formula	symmetry	system	theory	remark	result	measured
Y₂Ge₂O₇	C2/m	-	r²SCAN	-	E_form -2.8 eV per atom	-
lithium nickel tin oxide Li₂NiSn₃O₈	R3̄m	-	r2SCAN+U	-	shear modulus 66 GPa; Young's modulus 165 GPa	-
Cu₂ZnSiTe₄	I4̄	non-spin-polarized	HSE06	-	atomic volume 27 Å³/atom	-
scandium titanium nitride Sc₄TiN₅	Immm	-	PBEsol	-	Wulff-averaged surface energy 1.352 J m-2; equilibrium morphology flatness 1.01; elongation of the Wulff shape 1; sphericity of the Wulff shape 0.81; formation energy of a 5 nm nanoparticle -1.913 eV per atom	-
intermetallic Gd₂PdAl₃(013) surface	P2₁/m	-	r²SCAN	-	specific surface energy 1.3 J m-2	-
Ac	P63/mmc	no spin	r²SCAN	-	ρ 8.13 g/cm^3; E_coh 3.52 eV per atom; electronic density of states at the Fermi level N(EF) 2.047 per eV per atom	Ac (Fm-3m): density = 10.1 g/cm³ (293 K, given as specific gravity), cohesive energy = 410 kJ/mol (0 K)
Ag2CdGeTe4	I-4	(110) surface	r²SCAN	on (110), next to Cd and Te	dissociative adsorption barrier of gas-phase H₂ (r2SCAN) 0.904 eV; r2SCAN transition-state energy for H₂ dissociation 0.90 eV	-
barium praseodymium gallium sulfide Ba₂PrGaS₅	Ima2	-	r²SCAN	-	ρ 4.64 g/cm^3; energy above the convex hull of competing phases 14 meV atom⁻¹	-